{"compound": "Ca2LaCu", "space_group": "P4mm, No. 99", "method": "HSE06", "density of states within about 0.2 eV of the Fermi level [states/eV per atom]": 1.056, "mean Fermi velocity [10⁵ m/s]": 2.210}
{"compound": "SrMgAg2In2", "space_group": "P-3m1, No. 164", "method": "GGA-PBEsol", "density of states within about 0.2 eV of the Fermi level [states/eV per atom]": 0.428}
{"compound": "Mg2Pd3Sn2", "space_group": "R3m, No. 160", "method": "HSE06", "density of states within about 0.2 eV of the Fermi level [states/eV per atom]": 0.328}
{"compound": "Ni2Ge", "space_group": "P6_3/mmc, No. 194", "method": "WC", "density of states within about 0.2 eV of the Fermi level [states/eV per atom]": 0.608}
{"compound": "RbNaHgF6", "space_group": "P312, No. 149", "method": "HSE06", "density of states within about 0.2 eV of the Fermi level [states/eV per atom]": 1.189}
{"compound": "FeSi2", "space_group": "Fm-3m, No. 225", "system": "-1% equibiaxial strain in (111)", "method": "r²SCAN-L", "density of states within about 0.2 eV of the Fermi level [states/eV per atom]": 0.872, "mean Fermi velocity [10⁵ m/s]": 4.024, "energy relative to the unstrained cell [meV/atom]": 1.380, "mean in-plane stress, positive in tension [GPa]": -1.608}
{"compound": "MgTiGa2", "space_group": "P4/mmm", "method": "TASK", "density of states within about 0.2 eV of the Fermi level [states/eV per atom]": 0.328, "mean Fermi velocity [10⁵ m/s]": 5.795}
{"compound": "AlGa3N3P", "space_group": "Cm, No. 8", "method": "BEEF-vdW", "density of states within about 0.2 eV of the Fermi level [states/eV per atom]": 0.033}
{"compound": "CuInSb", "space_group": "P3m1, No. 156", "method": "HSEsol+SOC", "density of states within about 0.2 eV of the Fermi level [states/eV per atom]": 0.357, "mean Fermi velocity [10⁵ m/s]": 11.79}
{"compound": "CuZn2Al", "space_group": "Pmm2, No. 25", "method": "r²SCAN+SOC", "density of states within about 0.2 eV of the Fermi level [states/eV per atom]": 0.218, "mean Fermi velocity [10⁵ m/s]": 8.827}
{"compound": "epsilon-Cu3Sn", "space_group": "Pmmn, No. 59", "system": "shear strain of +1.5% between the [010] and [100] directions", "method": "BEEF-vdW", "density of states within about 0.2 eV of the Fermi level [states/eV per atom]": 0.274, "energy relative to the unstrained cell [meV/atom]": 0.547, "shear stress [GPa]": 0.769}
{"compound": "EuMnCoP2", "space_group": "I-4m2, No. 119", "method": "GGA-PBEsol", "density of states within about 0.2 eV of the Fermi level [states/eV per atom]": 0.838, "spin polarisation near the Fermi level [%]": 43.82, "largest spin moment on one atom [μB]": 6.648}
{"compound": "W3Nb", "space_group": "Pm-3n, No. 223", "method": "r²SCAN", "remark": "doubtful", "density of states within about 0.2 eV of the Fermi level [states/eV per atom]": 0.653}
{"compound": "Sr2Ag3In", "space_group": "Cm, No. 8", "system": "pressure: 2 GPa", "method": "vdW-DF2", "density of states within about 0.2 eV of the Fermi level [states/eV per atom]": 0.619}
{"compound": "PdAuIn2", "space_group": "P4/mmm", "system": "at 5 GPa", "method": "GGA-PBEsol", "density of states within about 0.2 eV of the Fermi level [states/eV per atom]": 0.246, "mean Fermi velocity [10⁵ m/s]": 11.19}
{"compound": "Mg6Pd2Al", "space_group": "P-3m1, No. 164", "method": "HSE06", "density of states within about 0.2 eV of the Fermi level [states/eV per atom]": 0.232}
{"compound": "Mo3CuAl2", "space_group": "Amm2, No. 38", "method": "HSE12+SOC", "density of states within about 0.2 eV of the Fermi level [states/eV per atom]": 0.448}
{"compound": "Pd2In3", "space_group": "P-3m1, No. 164", "system": "-2.4% equibiaxial strain in (0001)", "method": "r²SCAN", "density of states within about 0.2 eV of the Fermi level [states/eV per atom]": 0.255}
{"compound": "Zr4InC2S", "space_group": "P-6m2, No. 187", "method": "mBEEF", "density of states within about 0.2 eV of the Fermi level [states/eV per atom]": 0.221}
{"compound": "TbOF", "space_group": "P4/nmm, No. 129", "method": "GGA-PBEsol", "density of states within about 0.2 eV of the Fermi level [states/eV per atom]": 2.243, "spin polarisation near the Fermi level [%]": -99.99, "largest spin moment on one atom [μB]": 5.836}
{"compound": "AgInSb", "space_group": "Fmmm", "method": "HSE06", "density of states within about 0.2 eV of the Fermi level [states/eV per atom]": 0.352}
{"compound": "WP", "space_group": "I4_1md, No. 109", "method": "HSE06", "density of states within about 0.2 eV of the Fermi level [states/eV per atom]": 0.416, "mean Fermi velocity [10⁵ m/s]": 5.795}
{"compound": "Sc2ZnIn", "space_group": "P4/mmm", "system": "+4.5% shear strain between [100] and [001]", "method": "WC", "density of states within about 0.2 eV of the Fermi level [states/eV per atom]": 0.780, "mean Fermi velocity [10⁵ m/s]": 2.781}
{"compound": "V3P", "space_group": "Pm-3n, No. 223", "method": "HSE06", "remark": "doubtful: the average over energy may be far from the value at the Fermi level itself, and can even change the other way", "density of states within about 0.2 eV of the Fermi level [states/eV per atom]": 0.291}
{"compound": "MoPt", "space_group": "Pmma", "method": "GGA-PBEsol", "remark": "doubtful: the average over energy may be far from the value at the Fermi level itself, and can even change the other way", "density of states within about 0.2 eV of the Fermi level [states/eV per atom]": 0.721}
{"compound": "VIrCo", "space_group": "P6_3/mmc, No. 194", "system": "-0.75% equibiaxial strain in (0001)", "method": "LDA", "density of states within about 0.2 eV of the Fermi level [states/eV per atom]": 0.714, "energy relative to the unstrained cell [meV/atom]": 3.325, "mean in-plane stress, positive in tension [GPa]": -5.453}
{"compound": "CuCoP", "space_group": "F-43m, No. 216", "method": "WC", "density of states within about 0.2 eV of the Fermi level [states/eV per atom]": 0.803, "mean Fermi velocity [10⁵ m/s]": 4.497}
{"compound": "YGa", "space_group": "Cmcm, No. 63", "method": "r²SCAN", "density of states within about 0.2 eV of the Fermi level [states/eV per atom]": 0.743, "mean Fermi velocity [10⁵ m/s]": 3.116}
{"compound": "NiAl", "space_group": "P2_13, No. 198", "method": "GGA-PBEsol", "density of states within about 0.2 eV of the Fermi level [states/eV per atom]": 0.355, "shear modulus (Hill average) [GPa]": 85.89, "Young's modulus (Hill average) [GPa]": 219.8, "elastic constant C11 [GPa]": 300.8, "elastic constant C12 [GPa]": 99.13, "elastic constant C44 [GPa]": 77.16, "expt.": "NiAl (B2, Pm-3m): shear modulus = 71.5 GPa (298 K); NiAl (Pm-3m): Young's modulus = 190 GPa"}
{"compound": "PtPbBiO6", "space_group": "P312, No. 149", "system": "+1.2% equibiaxial strain in (0001)", "method": "LDA", "density of states within about 0.2 eV of the Fermi level [states/eV per atom]": 0.354}
{"compound": "MnAu2Ga", "space_group": "Fm-3m", "system": "-1.2% uniaxial strain along [110]", "method": "r²SCAN", "density of states within about 0.2 eV of the Fermi level [states/eV per atom]": 0.360, "mean Fermi velocity [10⁵ m/s]": 9.345, "spin polarisation near the Fermi level [%]": -21.84, "largest spin moment on one atom [μB]": 4.228}
{"compound": "V4TiC4", "space_group": "I4/m, No. 87", "method": "GGA-PBEsol", "density of states within about 0.2 eV of the Fermi level [states/eV per atom]": 0.571, "shear modulus (Hill average) [GPa]": 166.2, "Young's modulus (Hill average) [GPa]": 407.1, "elastic constant C11 [GPa]": 473.0, "elastic constant C12 [GPa]": 106.8, "elastic constant C13 [GPa]": 124.2}